First-principles data

Sr2Pb (space group Pnma, orthorhombic) | r²SCAN shifted to the HSE06 gap | refractive index along the a axis at 589 nm 3.26 | refractive index for 589 nm light polarised parallel to the b-axis 3.34 | refractive index along the c axis at 589 nm 3.22
Cs2HgZn2Se4 (space group C2/m, monoclinic) | r²SCAN+rVV10 shifted to the HSE06 gap | 589 nm refractive index along an indicatrix axis inclined at 50° to a 2.44 | refractive index n for 589 nm light polarised at 31° to the c axis 2.68 | refractive index for 589 nm light polarised parallel to the b-axis 2.71
Li6Fe2O7 (space group P-1, triclinic) | r²SCAN+U shifted to the HSE06 gap | refractive index at 589 nm in a direction 33° from the b axis 2.10 | refractive index n for 589 nm light polarised at 8° to the c axis 2.39 | 589 nm refractive index along an indicatrix axis inclined at 28° to a 2.53
ErBi2O4Br (space group P4/mmm, tetragonal) | r²SCAN shifted to the HSE06 gap | ordinary refractive index at 589 nm 2.39 | refractive index along the c axis at 589 nm 2.31
Rb2TiCl5F (space group I4mm, tetragonal) | r²SCAN+rVV10 shifted to the HSE06 gap | ordinary refractive index at 589 nm 1.90 | refractive index along the c axis at 589 nm 1.81
AcAlOsO6 (space group P312, trigonal) | r²SCAN shifted to the HSE06 gap | ordinary refractive index at 589 nm 2.09 | refractive index along the c axis at 589 nm 1.66
Sr2CuO2I (space group R-3m, rhombohedral) | r²SCAN shifted to the HSE06 gap + spin-orbit coupling | ordinary refractive index at 589 nm 1.97 | refractive index along the c axis at 589 nm 1.93
CsPr(SO4)2 (space group Pnna) | r²SCAN shifted to the HSE06 gap | refractive index along the a axis at 589 nm 1.66 | refractive index for 589 nm light polarised parallel to the b-axis 1.63 | refractive index along the c axis at 589 nm 1.67